Simulation summary

Compound & Case & Theory & Remark & Result \\
\hline
O-vacancy defect in a-InGaZnO$_4$ cooled at 270 K ps⁻¹ & averaged over 4 O sites, each coordinated by 1 In, 1 Ga and 2 Zn & HSE06 hybrid DFT & a learned potential made the glass; not checked against measurements & lowest single-hop migration barrier of the vacancy in charge state +2 0.54 eV \\
an O vacancy holding one H in amorphous In-Zn oxide (In:Zn = 1:2) & mean over sites & r2SCAN meta-GGA & a learned potential made the glass; not checked against measurements; in r2SCAN it would probably ionise first at some sites & lowest saddle-point energy relative to the metal-bound H state for a single hop to a hydroxyl, q = +1 1.25 eV; min. hopping barrier (single hop), H moving among metals, charge state +1 1.60 eV \\
interstitial hydrogen in amorphous gallium zinc oxide (Ga:Zn = 1:1) & site average & r2SCAN meta-GGA & a learned potential made the glass; not checked against measurements & lowest single-hop barrier, charge +1, proton hopping to another O 0.70 eV \\
oxygen vacancy in 3:1:2 amorphous In-Ga-Zn oxide (In:Ga:Zn cation ratio) & site average & r2SCAN meta-GGA & a learned potential made the glass; not checked against measurements & lowest single-hop migration barrier of the vacancy in charge state +2 0.59 eV \\
an O vacancy in amorphous In-Ga oxide (In:Ga = 1:5) & mean over sites & DD-PBE0 & a learned potential made the glass; not checked against measurements; only 12 of 32 sites gave a value; in r2SCAN it would probably ionise first at most sites; a larger cell would probably lower r2SCAN's barrier at most sites & lowest single-hop migration barrier of the vacancy in charge state 0 2.20 eV \\
doubly H-occupied O vacancy in amorphous indium gallium zinc oxide (In:Ga:Zn = 1:3:2) & site average & r2SCAN meta-GGA & a learned potential made the glass; not checked against measurements & min. hopping barrier (single hop), H moving among metals, charge state 0 0.63 eV; minimum activation barrier for one-step recombination of two metal-bound H into H$_2$ at charge 0 1.32 eV; metal-to-oxygen transfer barrier for one of two metal-bound H (lowest single hop, giving M–H and OH, charge state 0) 1.41 eV \\
interstitial hydrogen in amorphous indium gallium oxide (In:Ga = 1:1) & site average & r2SCAN meta-GGA & a learned potential made the glass; not checked against measurements; in r2SCAN it would probably ionise first at some sites & min. hopping barrier (single hop), H moving among metals, charge state -1 0.81 eV \\
hydrogen interstitial defect in amorphous In-Ga-Zn oxide of metal composition In:Ga:Zn = 1:2:1 & mean of 3 sites, metal coordination of the hydroxyl O: 2 In + 1 Zn & HSE06 hybrid DFT & a learned potential made the glass; not checked against measurements & lowest single-hop barrier, charge +1, proton hopping to another O 0.95 eV \\